According to rev-vdW-DF2, AlClI3 on Al/Ni-terminated NiAl(110) (remark: an adsorbate has partly split) has a shortest Al–Ni bond length between adsorbate and surface of 2.47 Å, a shortest bond from adsorbate Al to surface Al of 2.91 Å, a shortest I–Ni bond length between adsorbate and surface of 2.62 Å, a shortest I–Al bond length between adsorbate and surface of 2.92 Å, an adsorbate Al–Cl bond length of 2.15 Å and a longest aluminum-iodine bond length in the adsorbate of 3.14 Å.